the reaction H2* → 2 H* on Al/Rh-terminated RhAl(110) precovered with 15.8 Al per nm² (slab cell with a surface area of 1.01 nm²) was studied in rev-vdW-DF2 (remark: not checked against measurements; the surface itself rearranges), where its reaction energy for separately adsorbed reactants and products equals -0.20 eV. Mg on Al's site next to Zr on Al's site in alpha-Al2O3 (space group R-3c) (in its lowest form at each charge) was studied in HSEsol (remark: not checked against measurements), where its relaxation volume of the defect with charge +1, electron chemical potential at the VBM equals 14.9 Å^3 and its relaxation volume of the defect with charge +1, electron chemical potential at the CBM equals 22.9 Å^3. CH₂CH(a) → CH₂C(a) + H(a) on the Rh(100) facet was studied in r2SCAN+rVV10//rev-vdW-DF2 (remark: not checked against measurements), where its reaction energy for separately adsorbed reactants and products equals -0.42 eV. Y_Hf-Zr_Hf in monoclinic HfO₂ (space group P2₁/c) (charge 0, spin 1/2, about C1 symmetry, nucleus: Y with 7 O at 2.16 to 2.37 Å, part of the defect, 2.37 Å from the atom with the most spin) was studied in HSE06 (remark: the isotropic part lacks core polarization), where its isotropic hyperfine constant a of yttrium-89 equals 2.79 MHz and its anisotropic ⁸⁹Y hyperfine parameter b (A∥ = a + 2b) equals -0.14 MHz.